bare Cu(111) slab, inhibitor layer of methanesulfonic acid (bound by MeSO3H → CH3SO3* + ½ H2), 1.48 nm² of surface per supercell by rev-vdW-DF2//r²SCAN+rVV10 (remark: r2SCAN+rVV10 missed its lab check on layers' densities and losses) → reaction energy per newly adsorbed molecule as the surface density rises from 0 to 0.7 molecules/nm² -0.95 eV, reaction energy per newly adsorbed molecule as the surface density rises from 0.7 to 1.3 molecules/nm² -0.88 eV, reaction energy per newly adsorbed molecule as the surface density rises from 1.3 to 2 molecules/nm² -0.87 eV, reaction energy per newly adsorbed molecule as the surface density rises from 2 to 2.7 molecules/nm² -0.90 eV, reaction energy per newly adsorbed molecule as the surface density rises from 2.7 to 3.4 molecules/nm² -0.98 eV, reaction energy per newly adsorbed molecule as the surface density rises from 3.4 to 4 molecules/nm² -1.06 eV
bare (-111)-oriented monoclinic ZrO2 surface, ordered monolayer of the alcohol C12H26O (R-OH → RO* + H*, R = dodecyl, H* on a surface anion) by optB88-vdW on rev-vdW-DF2 geometries (remark: not checked against measurements; a small difference, which magnifies errors; at one density or more, protons moved, so the layer isn't quite the equation's product) → reaction energy ΔEr per molecule inserted into the monolayer (from 2.25 to 4.51 molecules/nm², negative if downhill) -2.6 eV